Calculated properties

[GGA-PBEsol] Mn2SiMoC4 (space group P3m1): magnetic moment = 0.47 μB/atom
[r2SCAN+D3(BJ)] Hg2Te2Se3S (space group Cm), (001) plane strained biaxially by +0.75%: wavenumber of the lowest-lying optical phonon at the Brillouin zone centre (negative if imaginary) = -52.64 cm^-1